First-principles data

Compound & Space group & System & Theory & Remark & Result \\
\hline
δ′-NbN & P63/mmc & r2SCAN-optimized geometry & HSE06 hybrid DFT & - & product ρλ of resistivity and mean free path (constant mean free path, along a) 35.0 ×10⁻¹⁶ Ω m²; product ρλ of resistivity and mean free path (constant mean free path, along c) 23.3 ×10⁻¹⁶ Ω m²; product ρλ of resistivity and mean free path (constant mean free path, from the conductivity's mean over directions) 30.0 ×10⁻¹⁶ Ω m² \\
Mg-Nb co-doped wurtzite GaN with 16.7% Mg and 8.33% Nb on the cation sites & - & cell and ions relaxed to zero stress, single Ga36Mg8Nb4N48 SQS cell & r²SCAN+rVV10 & - & effective coordination number of Ga 3.9; mean bond length of Ga 1.948 Å; effective coordination number of Mg 3.9; mean bond length of Mg 2.049 Å; effective coordination number of Nb 3.9; mean bond length of Nb 1.948 Å \\
La2Sn5 & Cmmm & r2SCAN-relaxed structure, a < c < b & r²SCAN + Boltzmann transport with a constant mean free path & this method missed its lab check; the bands' parts of the mean Hall coefficient nearly cancel, so unequal scattering could change even its sign; so anisotropic that a polycrystal's value can lie far from the mean & apparent carrier density from the size of the mean Hall coefficient at 295 K 1.31 ×10²² cm⁻³; Hall mobility at 295 K per nm of mean free path 1.78 cm²/(V s) \\
amorphous Si2N2O surface terminated with 1.7 NH2, 3.4 OH and 3.4 NH groups per nm² & - & reaction O-H* + Si3H8 → O-SiH(SiH3)2* + H2, 1.18 nm² periodic slab model & rev-vdW-DF2//r²SCAN+rVV10 & not checked against measurements; its edge-sharing tetrahedra may be unusually reactive; one patch of a glass that a learned potential made; the slab has a lower form & reaction energy (from the separated reactants to the adsorbed products) -0.95 eV; reaction energy (from the separated reactants to the separated products) -0.99 eV \\
CH3OH* → CH2OH* + H* on EtCp-precovered Ru(0001) (1.3 EtCp/nm²) & - & periodic surface cell of 1.59 square nanometres & rev-vdW-DF2 & not checked against measurements & reaction energy (each species adsorbed separately) -0.24 eV \\
InGaZnO4 & P2/m & indium self-interstitial, row-ordered Ga/Zn, charge state +3, at the In site coordinated by 6 O (2.17–2.23 Å) & r2SCAN meta-GGA & - & Bader charge of O (mean over 2 atoms 4.7 Å from the defect's centre) -1.29 e; Bader charge of O (mean over 2 atoms 4.8 Å from the defect's centre) -1.29 e; Bader charge of O (mean over 2 atoms 5.6 Å from the defect's centre) -1.30 e \\
(110) face of tungsten with a half monolayer of atomic oxygen adsorbed in threefold hollow positions (2×1 periodicity) & - & reaction H2 → H* + H* (with one H going to the surface's O), 1.13 nm² periodic slab model & optB88-vdW//r²SCAN+rVV10 & not checked against measurements & reaction energy (from the separated reactants to the adsorbed products) 0.03 eV \\
clean Mo(110) surface & - & bis(ethylcyclopentadienyl)ruthenium adsorbed on a full inhibitor layer of butanethiol (bound by BuSH → C4H9S* + ½ H2; 5.9 per nm²), less one molecule per cell,, 1.54 nm² periodic slab model & r²SCAN+rVV10 & not checked against measurements & molecular adsorption energy (negative if bound) -0.69 eV \\
Mg-Zr co-doped wurtzite AlN with 4.17% Mg and 4.17% Zr on the cation sites & - & cell and ions relaxed to zero stress, single Al44Mg2Zr2N48 SQS cell & DFT-LDA & the same calculation in HSE06 missed its lab check & calculated band gap (counting any defect levels) 3.63 eV \\
4-layer stack of InSe in AbbA BccB AbbA BccB stacking & - & atomic planes listed from the bottom, A/B/C for anions and a/b/c for cations & r²SCAN+rVV10 & - & spacing between the facing atomic planes of layers 1 and 2 (from the bottom) 3.125 Å; spacing between the facing atomic planes of layers 2 and 3 (from the bottom) 3.120 Å; spacing between the facing atomic planes of layers 3 and 4 (from the bottom) 3.126 Å \\
gallium zinc oxide (amorphous, 5 Ga per 1 Zn) & - & O atom (neighbours Ga at 1.84 Å (which has 3 O), Zn at 1.87 Å (4 O), Ga at 1.94 Å (5 O); 2.63 Å from the defect) at an O vacancy (charge +1; the missing O was bonded to 2 Ga and 1 Zn; nearest metals Ga at 1.6 Å, Zn at 2.0 Å, Ga at 2.5 Å, Ga at 2.8 Å and Ga at 3.2 Å) & HSE06 on r²SCAN geometries & a learned potential made the glass; this form is never the stable one in HSE06 & net s spin on the atom (in its PAW sphere) 0.009 electrons; net p spin on the atom (in its PAW sphere) 0.043 electrons \\
bare TiN(100) surface & - & N atom (bonded to 2 C) of intact adsorbed 1,2,4-triazole, surface coverage 0.86 nm⁻² & r²SCAN+rVV10 & - & shortest bond length N-C 1.32 Å; longest bond length N-C 1.35 Å; height above the adsorbate-free surface's top heavy atom 4.4 Å \\
the gas-phase reaction SiF3(NC4H8) → SiF3 + NC4H8 & - & NC4H8: pyrrolidino & a collision-limit estimate on ωB97M-V//PBE0-D3(BJ) & not checked against measurements & log10 of an upper bound on the high-pressure rate constant in s⁻¹ (200 °C) -29.5; log10 of an upper bound on the high-pressure rate constant in s⁻¹ (300 °C) -21.0; log10 of an upper bound on the high-pressure rate constant in s⁻¹ (400 °C) -15.0 \\
dissociation of adsorbed CH3N(CH2)CH3 into adsorbed CH3N(CH)CH3 and H on the Al/Co-terminated CoAl(110) surface & - & - & rev-vdW-DF2 & not checked against measurements & reaction energy (each species adsorbed separately) -0.31 eV \\
free-standing (101)-oriented anatase TiO2 film (I41/amd, 4 cation layers thick) & - & both in-plane lattice parameters strained by +2%, bare faces & r²SCAN+rVV10 & this method missed its lab check & change from the bulk in the spacing between cation layers 1 and 2 (counted from the surface, mean of both faces) 0.4 %; change from the bulk in the spacing between cation layers 2 and 3 (counted from the surface, mean of both faces) -0.4 % \\
WS2-MoS2-WS2 sandwich structure with AbA-BaB-AbA stacking order & - & stacking listed bottom to top, anions in uppercase, layers strained to a common in-plane lattice constant & optB86b-vdW & not checked against measurements & valence band maximum relative to the vacuum above -5.496 eV; conduction band minimum relative to the vacuum above -4.348 eV \\
Cu3Al & Pmmn & substrate-free layer, 0.21 nm thick, parallel to the (100) plane, axis convention: a shorter than b, number of atomic layers: 1 & RPBE on rescaled r²SCAN geometries & this method missed its lab check on elements' work functions & work function 4.15 eV \\
gas-phase ion-pair formation e⁻ + SiMe3(dmp) → SiMe2(dmp)⁺ + CH3⁻ + e⁻ & - & dmp: 3-dimethylaminopropyl & r²SCAN-D4//ωB97X-D3(BJ) & not checked against measurements & thermochemical threshold energy at 0 K 7.48 eV \\
amorphous oxide with a metal composition of In:Ga:Zn = 2:1:1 & - & O atom (bonded to 1 In, 1 Ga and 1 Zn; 3.36 Å from the defect) at an O vacancy holding one H (charge -1; as H on metal; the missing O was bonded to 2 In and 2 Zn; nearest metals Zn at 1.5 Å, Zn at 2.1 Å, In at 2.5 Å, In at 2.5 Å and In at 2.9 Å) & r2SCAN meta-GGA & not checked against measurements; a learned potential made the glass; it may ionize in a larger cell; metals trap two of the electrons, and in HSE06 such forms are almost never as stable as charge +1; includes a lasting rearrangement of the glass; without the cell's charged background, about 0.2 eV higher per unit of positive charge; with the core hole its sign may differ & initial-state O 1s binding-energy shift (relative to its element's mean in the defect-free film) -0.22 eV; initial-state O 1s binding-energy shift (relative to the same atom without the defect) -0.03 eV \\
gas-phase reaction WCl5 + cyclo[OSiH2OSiH2OSiH2] → W(OSiH2OSiH2OSiH2Cl)Cl4 & - & second reactant: a molecular model of a siloxane ring of three Si; surface modeled: silica & ωB97X-D3(BJ) & the new group bends back onto the metal, which a surface may not allow; the bond is only partly broken in the product & reaction entropy at 298 K and 1 bar -167.1 J/(mol K); zero-point contribution to the reaction enthalpy 4.0 kJ/mol \\
elementary step CH3NCH2* + * → CH3NCH* + H* on CoSi2(111) with Si termination & - & - & optB88-vdW//rev-vdW-DF2 & not checked against measurements & reaction energy (each species adsorbed separately) 0.00 eV \\
amorphous In-Zn oxide (In:Zn = 2:1) & - & O atom (bonded to 2 In and 2 Zn at 1.98 to 2.19 Å), defect-free, quenched sample 2 & r²SCAN with semicore states & such values missed their lab check; a learned potential made the glass & quadrupole coupling C_Q of ¹⁷O 2.10 MHz \\
gaseous BF3(NCMe) & - & NCMe: acetonitrile & PBE0-D3(BJ) & - & B-F distance (centre to ligand) 1.353 Å; B-N distance (centre to ligand) 1.757 Å; intrinsic atomic orbital charge on the central B 0.92 e; Bader charge on the central B 2.47 e \\
benzene adsorbed on bare Ir(111) & - & molecular adsorption, coverage 0.98 nm⁻² & r²SCAN+rVV10 & this method missed its lab check & adsorption energy (negative if bound) -2.41 eV \\